Crystal & Space group & Case & Method & Result \\
\hline
ordered Mg$_{0.4}$Cd$_{0.6}$Se & I$\bar{4}$m2, No. 119 & +0.5% isotropic strain within the (001) plane & r2SCAN meta-GGA & lowest zone-centre optic mode frequency (negative when imaginary) 37.35 cm-1; average high-frequency dielectric constant 5.421; polarization-averaged long-wavelength refractive index 2.328 \\
intermetallic IrPt$_{2}$Pd & P4/mmm, No. 123 & with the lattice vectors of CoPt$_{2}$Pd & r2SCAN meta-GGA & lowest zone-centre optic mode frequency (negative when imaginary) 92.05 cm-1 \\
Cs3Au3P2 & R-3m & - & r2SCAN meta-GGA & lowest zone-centre optic mode frequency (negative when imaginary) 33.99 cm-1; average high-frequency dielectric constant 6.276; polarization-averaged long-wavelength refractive index 2.505 \\
TaB2F8 & C2/m & - & rVV10 & lowest zone-centre optic mode frequency (negative when imaginary) 50.09 cm-1 \\
ordered Sn$_{0.5}$Si$_{0.25}$Ge$_{0.25}$O$_{2}$ & I$\bar{4}$m2, No. 119 & - & SevenNet-0 (machine-learned potential) & lowest zone-centre optic mode frequency (negative when imaginary) 114.5 cm-1 \\
gamma''-NbNi$_{3}$ & I4/mmm, No. 139 & uniaxial [001] strain of -1% & PET-OMat-S (machine-learned potential) & lowest zone-centre optic mode frequency (negative when imaginary) 176.8 cm-1 \\
Au2ZrP2 & P-3m1 & - & r2SCAN meta-GGA & lowest zone-centre optic mode frequency (negative when imaginary) 22.05 cm-1 \\
TiPtS$_{2}$Se$_{2}$ & P$\bar{3}$m1, No. 164 & - & rev-vdW-DF2 & lowest zone-centre optic mode frequency (negative when imaginary) 38.14 cm-1 \\
KCuO (potassium copper oxide) & I4/mmm, No. 139 & - & HSE06 hybrid DFT & lowest zone-centre optic mode frequency (negative when imaginary) 63.34 cm-1 \\
intermetallic FeCu$_{2}$Sn$_{4}$ & I4/mmm, No. 139 & - & HSE03 & lowest zone-centre optic mode frequency (negative when imaginary) -63.07 cm-1 \\
TlGa$_{3}$Al$_{2}$As$_{6}$ (thallium gallium aluminum arsenide) & P3m1, No. 156 & - & SevenNet-0 (machine-learned potential) & lowest zone-centre optic mode frequency (negative when imaginary) 25.64 cm-1 \\
Rb5AuI4 & I4/mmm & - & PET-MAD-S 1.6+D3(BJ) (machine-learned potential) & lowest zone-centre optic mode frequency (negative when imaginary) 13.28 cm-1 \\
Ta4AuC2As & P-6m2 & - & PET-OMat-S (machine-learned potential) & lowest zone-centre optic mode frequency (negative when imaginary) 61.83 cm-1 \\
intermetallic AgZn$_{2}$Ga & R3m, No. 160 & [1$\bar{1}$00], [11$\bar{2}$0] shear strain component = +3.38% & PET-MAD-S 1.6 (machine-learned potential) & lowest zone-centre optic mode frequency (negative when imaginary) 52.01 cm-1 \\
ordered AlP$_{0.25}$As$_{0.75}$ & R3m, No. 160 & at 2 gigapascals & r2SCAN meta-GGA & lowest zone-centre optic mode frequency (negative when imaginary) 64.22 cm-1; κ$_{l}$,avg (300 K) 64.26 W/m-K; lattice thermal conductivity κ$_{⊥}$ (normal to c) at 300 K 71.89 W/m-K; mean phonon thermal conductivity κ$_{ph}$ at 300 K, excluding phonon-isotope scattering 64.26 W/m-K \\
InBiCl$_{6}$ (indium bismuth chloride) & P312, No. 149 & - & vdW-DF & lowest zone-centre optic mode frequency (negative when imaginary) 31.00 cm-1 \\
BaCuZnIn & R3m & - & r2SCAN meta-GGA & lowest zone-centre optic mode frequency (negative when imaginary) 50.07 cm-1 \\
intermetallic Y$_{2}$PdCdAl$_{4}$ & Amm2, No. 38 & - & PET-OMat-S (machine-learned potential) & lowest zone-centre optic mode frequency (negative when imaginary) 51.67 cm-1 \\
2H-tantalum ditelluride & - & - & rVV10 & lowest zone-centre optic mode frequency (negative when imaginary) 20.82 cm-1 \\
NaCuGa$_{2}$O$_{4}$ (sodium copper gallium oxide) & P$\bar{6}$m2, No. 187 & - & MACE-MPA-0 (machine-learned potential) & lowest zone-centre optic mode frequency (negative when imaginary) -120.7 cm-1 \\
TiV$_{2}$MoO$_{6}$ (titanium vanadium molybdenum oxide) & R3, No. 146 & +2.4% isotropic strain within the (11$\bar{2}$0) plane & DFT (PBEsol) & lowest zone-centre optic mode frequency (negative when imaginary) 165.2 cm-1 \\
NiAlH$_{6}$ (nickel aluminum hydride) & R$\bar{3}$, No. 148 & - & r2SCAN meta-GGA & lowest zone-centre optic mode frequency (negative when imaginary) 193.9 cm-1 \\
HgBiOTe & Cmme, No. 67 & at 1.5 gigapascals & DFT (PBEsol) & lowest zone-centre optic mode frequency (negative when imaginary) -32.18 cm-1 \\
Pb4SnTe5 & R-3m & -3% biaxial strain in the (0001) plane & r2SCAN meta-GGA & lowest zone-centre optic mode frequency (negative when imaginary) -28.01 cm-1 \\
SnSi$_{5}$C$_{6}$ & P31m, No. 157 & - & DFT (PBEsol) & lowest zone-centre optic mode frequency (negative when imaginary) 187.1 cm-1; average high-frequency dielectric constant 7.686; κ$_{l}$,avg (300 K) 147.1 W/m-K; lattice thermal conductivity κ$_{⊥}$ (normal to c) at 300 K 143.3 W/m-K; lattice thermal conductivity parallel to c (300 K) 154.8 W/m-K; mean phonon thermal conductivity κ$_{ph}$ at 300 K, excluding phonon-isotope scattering 166.6 W/m-K \\
Cd7S2Se2Te3 & R3m & on the lattice of Hg7S2Se2Te3 & DFT (PBEsol) & lowest zone-centre optic mode frequency (negative when imaginary) 17.38 cm-1 \\
BaRh$_{3}$Ge$_{2}$ (barium rhodium germanide) & P6/mmm, No. 191 & - & DFT (PBEsol) & lowest zone-centre optic mode frequency (negative when imaginary) 57.59 cm-1 \\
Sr$_{3}$Ga$_{3}$Ge$_{2}$SbO$_{14}$ & P321, No. 150 & - & r2SCAN+D3(BJ) & lowest zone-centre optic mode frequency (negative when imaginary) 50.15 cm-1; average high-frequency dielectric constant 3.252; polarization-averaged long-wavelength refractive index 1.803; refractive index difference n$_{e}$ − n$_{o}$ 0.027 \\
MgAgZn$_{2}$Se$_{4}$ (magnesium silver zinc selenide) & I$\bar{4}$2m, No. 121 & - & DFT (PBEsol) & lowest zone-centre optic mode frequency (negative when imaginary) 51.40 cm-1 \\
ordered Mg$_{0.25}$Hg$_{0.75}$S$_{0.5}$Te$_{0.5}$ & R3m, No. 160 & -1% isotropic strain within the (0001) plane & r2SCAN meta-GGA & lowest zone-centre optic mode frequency (negative when imaginary) 17.09 cm-1 \\
intermetallic Sr$_{2}$CaIn$_{3}$Bi$_{6}$ & C2/m, No. 12 & - & DFT (PBEsol) & lowest zone-centre optic mode frequency (negative when imaginary) 28.96 cm-1 \\
intermetallic Ti$_{4}$TaMo$_{3}$Al$_{2}$ & P4mm, No. 99 & - & MACE-MPA-0 (machine-learned potential) & lowest zone-centre optic mode frequency (negative when imaginary) 46.72 cm-1 \\